DFT results

| Formula | Space group | System | Functional | Remark | Result |
|---|---|---|---|---|---|
| ordered In0.75Al0.25N | R3m, no. 160 | - | HISS | - | calculated band gap 1.9 eV |
| NaIrTe2 | P-3m1, no. 164 | - | rSCAN | - | hole mass (harmonic mean over directions) 0.569 m_e |
| GaAl2BAs4 | Amm2, no. 38 | lattice parameters set to GaAl2BP4 values | HSE06 | - | calculated band gap 1.2 eV |
| Sc2ZrN3 | Immm, no. 71 | uniaxially strained by -1.5% along [010], zero transverse strain | HSE06 | - | density of states within about 0.2 eV of the Fermi level 0.155 states/eV per atom; energy relative to the unstrained cell 4.180 meV/atom; uniaxial stress, positive in tension -8.017 GPa |
| ordered Cd0.5Hg0.25Zn0.25Se | Cm, no. 8 | (001) biaxial strain, ε = +0.8% | PBEsol | - | volume 27 Å³/atom |
| Al5P2As2Bi | R3m, no. 160 | - | HSE06 | doubtful | calculated band gap 0.3 eV |
| PdAuPtSn2 | P3m1, no. 156 | - | HSE06 | - | lowest optical phonon at the zone centre (negative if imaginary) 41.90 cm⁻¹ |
| Sn3Si7 | I-4m2 | +1.5% uniaxial strain along [110] | PBEsol | - | energy relative to the unstrained cell 1.425 meV/atom; uniaxial stress, positive in tension 1.291 GPa |
| ordered Mg0.25Cd0.75S0.5Se0.5 | R3m, no. 160 | - | WC | - | calculated smallest direct gap 0.912 eV |
| zeta′-Au5Sn | - | under uniaxial strain of +0.75% in the [0001] direction | r²SCAN+D3(BJ)-ATM+SOC | doubtful: the k-mesh, or the interpolation on it, may be too coarse | energy relative to the unstrained cell 0.371 meV/atom; uniaxial stress, positive in tension 0.861 GPa |
| aluminum monotelluride (AlTe) | P-3m1, no. 164 | - | PET-MAD-S 1.6+D3(BJ) (machine-learned potential) | without LO-TO splitting | highest zone-center phonon 443 cm-1 |
| Li2HgSiS3Te | Cm | - | mBEEF | - | hole mass (harmonic mean over directions) 1.323 m_e |